H2O2 on Ir(111) with 9.7 preadsorbed O atoms per nm², 1.03 nm² cell
functional: rev-vdW-DF2
remark: the layer rearranges into a higher form than its reference, and a lower one may exist; the search may have missed a lower arrangement of the layer
q_Bader(ads): 0.10 e
change in surface work function after adsorption: -0.18 eV
highest harmonic wavenumber of the adsorbate: 3461 1/cm

SiF4 adsorbed on aminated monoclinic HfO2 (001) with surface densities of 3.8 bridging NH2 and 3.8 bridging OH per nm², coverage 0.95 per nm², intact
functional: r2SCAN+rVV10
remark: the surface is metastable, as it has a lower form
total Bader charge summed over the adsorbate atoms, net of nuclear charge: -0.06 e
adsorption-induced vacuum level shift: 1.24 eV

HI* on Ru(0001) at an acac precoverage of 2.5 nm⁻², 1.59 nm² cell, acac: acetylacetonate
functional: rev-vdW-DF2
remark: an adsorbed state may be short-lived; only a state on top of the layer, and a chemisorbed one may have been missed
q_Bader(ads): -0.02 e
change in surface work function after adsorption: 0.38 eV
highest harmonic wavenumber of the adsorbate: 1664 1/cm

SiH3SiH2 adsorbed on (112)-oriented, Si-terminated tetragonal MoSi2 after prior adsorption of 14.5 F atoms/nm², 1.24 nm² cell
functional: rev-vdW-DF2
remark: the surface itself rearranges; the layer rearranges into a higher form than its reference, and a lower one may exist; an adsorbed state may be short-lived; the layer has a lower arrangement that the search missed; may include a further rebuilding of the surface
q_Bader(ads): 0.38 e
change in surface work function after adsorption: -0.40 eV
highest harmonic wavenumber of the adsorbate: 2208 1/cm

OH on NH2/H-terminated GaN(10-10), one NH2 per top Ga and one H per top N, coverage 1.01 per nm², intact
functional: r2SCAN+rVV10
remark: at best metastable, as a reacted form is lower in r2SCAN+rVV10
total Bader charge summed over the adsorbate atoms, net of nuclear charge: -0.76 e
adsorption-induced vacuum level shift: -0.03 eV
modulus of the adsorbate's Hirshfeld-projected spin magnetic moment: 0.00 μ_B

HCO on the (211) surface of rhodium precovered with 9.4 CO species per nm², 1.07 nm² cell
functional: rev-vdW-DF2
q_Bader(ads): -0.30 e
change in surface work function after adsorption: 0.06 eV
highest harmonic wavenumber of the adsorbate: 2932 1/cm

CCHCHCHC adsorbed on Ru/Si-terminated CsCl-type RuSi(110) precovered with 14.4 Si per nm², 0.97 nm² cell
functional: rev-vdW-DF2
remark: the surface itself rearranges
q_Bader(ads): -3.35 e
change in surface work function after adsorption: -0.25 eV
highest harmonic wavenumber of the adsorbate: 3071 1/cm

atomic Pt on PtSi(011), Si termination, axis convention b < a < c, precovered by 15.8 Si per nm², 1.58 nm² cell
functional: rev-vdW-DF2
remark: the surface itself rearranges; the search may have missed a lower arrangement of the layer
q_Bader(ads): -1.16 e
change in surface work function after adsorption: 0.03 eV
highest harmonic wavenumber of the adsorbate: 124 1/cm

SiCl3 on SiCl-precovered (3.8 nm⁻²) Ni-terminated δ-Ni2Si(100), b<a<c, 1.05 nm² cell
functional: rev-vdW-DF2
q_Bader(ads): -0.11 e
change in surface work function after adsorption: 0.18 eV
highest harmonic wavenumber of the adsorbate: 516 1/cm

Mo adatom on O-precovered Mo(321) (16.2 O/nm²), 1.11 nm² cell
functional: rev-vdW-DF2
q_Bader(ads): 1.64 e
change in surface work function after adsorption: -1.29 eV
highest harmonic wavenumber of the adsorbate: 330 1/cm

Ni(cyclo[C(CHCH3)CHCHCHCH])(EtCp) adsorbed on Ni/Si-terminated NiSi(111) precovered with 1.3 (EtCp) per nm², 1.54 nm² cell
functional: rev-vdW-DF2
q_Bader(ads): -1.96 e
change in surface work function after adsorption: 0.04 eV
highest harmonic wavenumber of the adsorbate: 3174 1/cm

CH4 adsorbed on α-cristobalite SiO2(101) with 4.9 NH2 per nm², coverage 0.61 per nm², intact
functional: r2SCAN+rVV10
remark: the surface is metastable, as it has a lower form
total Bader charge summed over the adsorbate atoms, net of nuclear charge: 0.00 e
adsorption-induced vacuum level shift: 0.04 eV

SiH3CH3 adsorbed on Si-terminated Mo3Si(110) precovered with 3.0 CO per nm², 1.35 nm² cell
functional: rev-vdW-DF2
q_Bader(ads): -0.26 e
change in surface work function after adsorption: -0.25 eV
highest harmonic wavenumber of the adsorbate: 3026 1/cm

Ta(CH3)(NH)/ε-TaN(10-11) (N-terminated surface)
functional: rev-vdW-DF2
q_Bader(ads): -0.22 e
work function change upon adsorption at one adsorbate per 1.12 nm²: -0.17 eV
highest harmonic wavenumber of the adsorbate: 3332 1/cm

pyridine adsorbed on bare β-Si3N4(10-10), coverage 0.76 per nm², intact
functional: r2SCAN+rVV10
remark: the gap nearly closes, so it's sensitive to the cell and method; a bond of the surface opens
total Bader charge summed over the adsorbate atoms, net of nuclear charge: 0.05 e
adsorption-induced vacuum level shift: -2.04 eV

MoCl5 on the clean Ti-terminated TiN(111) surface, coverage 1.08 per nm², intact
functional: r2SCAN+rVV10
remark: may include a change of the slab's magnetic state; the slab's magnetism is unchecked; the slab's magnetism is probably much exaggerated; at best metastable, as a reacted form is lower in r2SCAN+rVV10
total Bader charge summed over the adsorbate atoms, net of nuclear charge: -3.05 e
Φ(with adsorbate) − Φ(without adsorbate): 0.73 eV
modulus of the adsorbate's Hirshfeld-projected spin magnetic moment: 0.36 μ_B